Computed values

## Ir(C$_{2}$H$_{4}$) on Ir(100)
r2SCAN+rVV10//rev-vdW-DF2 results
remark: the same calculation in rev-vdW-DF2 missed its lab check
formation energy with Ir(s), CH$_{4}$(g) and H$_{2}$(g) as reference states: 1.32 eV

## zinc-blende gallium monoarsenide, pair made of beryllium at the gallium position and oxygen at the arsenic position (Be$_{Ga}$–O$_{As}$), charge -1, spin 1/2, about Cs symmetry, nucleus: As with 4 Ga at 2.44 to 2.46 Å, 2.46 Å from the atom with the most spin
r2SCAN on HSE06 geometries results
remark: this charge is never the stable one
eQV_zz/h at the ⁷⁵As nucleus: 17.4 MHz
N↑ − N↓ in the atom's Voronoi cell: 0.062 electrons

## substitutional Zn on one Si site 5.3 Å below the Si-terminated ZrSi$_{2}$(021) surface, setting with b > a > c
rev-vdW-DF2 results
perpendicular height of zinc measured from the outermost atoms of the clean surface: -5.30 Å
Zn displacement from the ideal lattice site: 0.03 Å
nearest-neighbor Zn–Si distance: 2.60 Å
nearest-neighbor Zn–Zr distance: 2.87 Å
partial charge on Zn from Bader analysis: -0.20 e
greatest distance moved by a host atom: 0.10 Å

## amorphous oxide of In and Zn in the atomic ratio 2:1, In atom (with a share of the trapped electrons; neighbours O at 2.12, 2.12 and 2.18 Å; nearest metal In at 2.85 Å; 3.11 Å from the defect) at interstitial H (charge -1; as a hydroxyl; nearest metals Zn at 2.4 Å, In at 2.5 Å, Zn at 2.6 Å, In at 2.8 Å and In at 3.1 Å)
LAK ΔSCF on r2SCAN geometries results
remark: not checked against measurements; a learned potential made the glass; metals trap two of the electrons, and in HSE06 such forms are almost never as stable as charge +1; includes a lasting rearrangement of the glass; without the cell's charged background, about 0.2 eV higher per unit of positive charge
In 3d core-level shift (CLS) from the mean In binding energy in the pristine film: -0.01 eV

## regular Si-O bond in the interfacial region of orthorhombic Hf$_{0.5}$Zr$_{0.5}$O$_{2}$(100) on amorphous SiO$_{2}$, 0.1 Å into the amorphous SiO2 from interface 2, total charge 0, reaction: among the atoms of Si-O + H2, a step that breaks Si-O and H-H and forms Zr-O, Si-H and O-H
r2SCAN+rVV10 results
remark: one path at one site in one model; not checked against measurements
reaction energy, ΔE: 1.87 eV

## amorphous In-Ga-Zn oxide (In:Ga:Zn = 1:3:2), Ga atom (with a share of the trapped electrons; neighbours O at 1.89, 1.89 and 1.94 Å; nearest metal Ga at 2.39 Å; 2.52 Å from the defect) at an O vacancy (charge 0; the missing O was bonded to 3 Ga; nearest metals Ga at 1.6 Å, Ga at 2.5 Å, Zn at 2.6 Å, Ga at 2.6 Å and Ga at 3.3 Å)
r2SCAN ΔSCF results
remark: not checked against measurements; a learned potential made the glass
Ga 2p core-level shift (CLS) from the mean Ga binding energy in the pristine film: -0.10 eV

## monolayer GaS on a polar monolayer of α-In2Se3-type Ga2Te3, 2×2 on √3×√3 cells, rotated by 30°, the polar layer strained to fit, the polar layer's dipole away from GaS, which lies on its sixfold side
rev-vdW-DF2 results
remark: not checked against measurements; sensitive to the choice of valence shells
layer-layer binding energy: 13.33 meV Å⁻²
vdW gap d$_{vdW}$ (atomic plane to atomic plane): 3.510 Å

## gaseous Se(NEtMe)2, name: bis(ethylmethylamido)selenium
binary-encounter-Bethe (BEB) theory on Hartree-Fock orbitals with an ωB97M-V threshold results
remark: not checked against measurements
electron ionization (EI) cross-section peak energy: 74 eV

## reaction TiCl4* → TiCl3* + Cl* on Al-terminated γ-TiAl(110) precovered with 3.7 CH3CH(CH2)CH3 per nm², cell cross-section 1.37 nm^2
rev-vdW-DF2 results
remark: the barrier may be too high, as the path starts above the reactants' lowest state; the surface itself rearranges; the layer rearranges into a higher form than its reference, and a lower one may exist; may include a further rebuilding of the surface
Ti–Cl distance in the transition state, breaking bond: 3.19 Å
absolute value of the transition-state imaginary frequency, frozen slab: 46 1/cm
net Bader charge of the adsorbate at the transition state: -1.72 e
E$_{ZPE}$(TS) − E$_{ZPE}$(IS): -0.03 eV

## interstitial O$_{2}$ in amorphous In-Zn-O (In:Zn = 1:2), mean of void-adjacent sites
HSE06 (relaxed in HSE06) results
remark: a learned potential made the glass; not checked against measurements, and a related check on crystals missed
effective Hubbard correlation energy U of the defect: 0.51 eV

## molybdenum hemicarbide (space group Pbcn), osmium at the molybdenum position (Os$_{Mo}$), chemical-potential range limited by precipitation of the pure elements or by vacancies forming spontaneously, without other compounds as competing phases
r2SCAN meta-GGA results
remark: not checked against measurements
solution energy of Os under Mo-rich conditions, relative to bulk Os: 1.17 eV
solution energy of Os under C-rich conditions, relative to bulk Os: 0.92 eV

## B in the core of the Σ5 (001) CSL twist boundary in bcc W, interstitial site, solute coverage 1.99 atoms/nm²
LAK + Landauer transport results
remark: the same calculation in r2SCAN missed its lab check on pure metals' clean boundaries; may not be converged
additional specific resistance due to the solute: -0.11 fΩ m²
RA product: 2.18 fΩ m²
1 − T̄ (T̄ = mean electron transmission probability): 63.0 %
areal Landauer conductance: 0.2888 ×10¹⁵ S/m²

## 4H-SiC (space group P63mc), Ti on Si's site next to interstitial N, 4H polytype, charge 0, spin 1/2, on the quasi-cubic site of Si, about Cs symmetry, nucleus: Si with 4 C at 1.85 to 1.89 Å, 2.65 Å from the atom with the most spin, mean of 2 alike
DD-PBE0 on HSE06 geometries results
remark: the isotropic part lacks core polarization
²⁹Si isotropic hyperfine coupling constant: -90.0 MHz
axial component b of the ²⁹Si hyperfine tensor (A∥ = a + 2b): -14.2 MHz

## clean Cu(100) + 3.9 Cl/nm², recoil ejection of Cu from the surface, out-of-plane outward kick to Cu, recoil energy 5.417 eV, surface bonds 8 Cu-Cu and 1 Cu-Cl, 1.69 Å below the highest atom, 1.01 nm² cell, T 0 K, one MD run
r2SCAN molecular dynamics results
restoring force on the copper atom at t = 14.24 fs: 1.62 eV/Å
restoring force on the copper atom at t = 26.28 fs: 2.16 eV/Å
restoring force on the copper atom at t = 42.24 fs: 1.56 eV/Å
restoring force on the copper atom at t = 60.02 fs: 1.52 eV/Å
restoring force on the copper atom at t = 80.7 fs: 1.44 eV/Å
restoring force on the copper atom at t = 105.93 fs: 1.23 eV/Å

## pristine Mo(110), band of the rock of CH3 bonded to three Mo (the higher in wavenumber of 2 such; one mode per cell) at the reacting site before the step Me* → CH2* + H* (earlier: Me is adsorbed alone), supercell cross-section 1.1 nm²
DFT (PBEsol) results
remark: not checked against measurements
infrared intensity per cell for polarization perpendicular to the surface: 0.0 km/mol

## reaction of Rh(C5H7O2)(cod) with BCl$_{3}$ in the gas phase to give Rh(cod)Cl and BCl$_{2}$OC(CH$_{3}$)(CHC(CH$_{3}$)(O)), acac: acetylacetonate, cod: 1,5-cyclooctadiene
transition-state theory with Eckart tunneling on ωB97M-V//ωB97X-D3(BJ) results
remark: not checked against measurements; overstated, as the saddle lies below the reactants
decadic logarithm of the reaction rate constant in cm³ per molecule per second at 100 °C in the high-pressure limit: -13.5
decadic logarithm of the reaction rate constant in cm³ per molecule per second at 200 °C in the high-pressure limit: -13.9
decadic logarithm of the reaction rate constant in cm³ per molecule per second at 300 °C in the high-pressure limit: -14.1
decadic logarithm of the reaction rate constant in cm³ per molecule per second at 400 °C in the high-pressure limit: -14.3

## Ni at the (21-31) twin boundary in hcp Ru, one solute atom per 0.93 nm²
DFT (PBEsol) results
remark: only its sign in r2SCAN was checked against measurements
Δ(2γ_int) per solute atom in the Rice-Wang model, solute at its most stable site on either fracture surface (negative = embrittling): -0.34 eV

## amorphous oxide of In and Zn in the atomic ratio 5:1, O atom (bonded to 2 In and 1 Zn; 3.00 Å from the defect) at interstitial H (charge -1; as H on metal; nearest metals In at 1.8 Å, In at 1.9 Å, Zn at 2.2 Å, Zn at 3.5 Å and In at 3.5 Å)
r2SCAN meta-GGA results
remark: not checked against measurements; a learned potential made the glass; usually not the lowest form at this charge; without the cell's charged background, about 0.2 eV higher per unit of positive charge; with the core hole its sign may differ
initial-state O 1s core-level shift (CLS) from the mean O binding energy in the defect-free film: -0.62 eV
O 1s BE shift (initial state only, same atom, defective minus pristine): 0.14 eV

## hydroxylated ($\bar{1}$11) face of monoclinic-phase HfO$_{2}$ bearing 2.3 terminal and 2.3 bridging OH groups per square nanometer, C atom (in C16H41HfN4; bonded to 2 H, N and C; C-N 1.47 Å, C-C 1.52 Å; one of 5 alike) of reacted Hf(NEt2)4 (turned into C16H41HfN4 (with H from the slab, on O)), surface coverage 0.57 nm⁻²
PBEsol ΔSCF on r2SCAN+rVV10 geometries results
remark: not checked against measurements; other products may be lower
core-level C 1s binding-energy shift (relative to C bonded to 2 H, N and C in gaseous Hf(NEt2)4, a mean over 8 such atoms): -0.45 eV

## the gas-phase protolysis In(OH)2Cl + H2O → In(OH)3 + HCl
r2SCAN-D4//ωB97X-D3(BJ) results
ΔH$_{rxn}$ at 298 K: 84.2 kJ mol⁻¹

## the aqueous cleavage of the Si-Si bond of SiH2(OH)-SiH3 (a cluster model of silicon) by NH2O⁻, 3 further explicit waters, etchant at 1 mol/L, associative path
ωB97M-V/C-PCM//B3LYP-D4 results
remark: this method missed its lab check
relative Gibbs energy of the pre-reactive complex (25 °C, separated reactants as zero): -24.6 kJ mol⁻¹
Gibbs free energy change at 25 °C from the separated reactants to transition state 1 (Si-O bond-forming step): 5.7 kJ mol⁻¹
free-energy difference at 25 °C (first intermediate, an adduct, minus separated reactants): -13.7 kJ mol⁻¹
G(TS2) − G(separated reactants) for the Si–Si bond-breaking step at 25 °C: 0.6 kJ mol⁻¹
ΔG(separated reactants → Int2) at 25 °C, with the bond cleaved and a new substituent on the central atom: -22.4 kJ mol⁻¹
Gibbs free energy of TS3 (H transfer) relative to the separated reactants at 25 °C: -13.3 kJ mol⁻¹

## added nitrogen atom in amorphous Ta$_{50}$Si$_{20}$N$_{30}$, in one cell, at the highest saddle of the easiest endless path, with nearby atoms Si 1.76, Ta 2.04, Ta 2.13 Å away
r2SCAN meta-GGA results
remark: a learned potential made the glass
partial charge on nitrogen from Bader analysis: -1.93 e
approximate partial atomic volume of nitrogen: 4.7 Å³
largest shift in a host atom's position (one silicon atom): 0.75 Å

## gas-phase reaction B(CH$_{3}$)$_{3}$ + HBr → BBr(CH$_{3}$)$_{2}$ + CH$_{4}$
ωB97M-V//ωB97X-D3(BJ) results
ΔH$_{rxn}$ at 298 K: -86.7 kJ mol⁻¹
Δ$_{r}$G(100 °C, 1 bar): -87.3 kJ mol⁻¹
Δ$_{r}$G(200 °C, 1 bar): -87.8 kJ mol⁻¹
Δ$_{r}$G(300 °C, 1 bar): -88.1 kJ mol⁻¹
Δ$_{r}$G(400 °C, 1 bar): -88.4 kJ mol⁻¹

## the reaction CH3O* + NH3* → CH3OH* + NH2* on Hf/N-terminated HfN(100)
harmonic transition-state theory on rev-vdW-DF2 results
remark: this method missed its lab check on barriers; a lower minimum lies just before the saddle
log10 of the forward rate coefficient in s⁻¹ per surface site at 200 °C, for unit coverages of the reactants: 1.0
log10 of the forward rate coefficient in s⁻¹ per surface site at 300 °C, for unit coverages of the reactants: 2.8
log10 of the forward rate coefficient in s⁻¹ per surface site at 400 °C, for unit coverages of the reactants: 4.1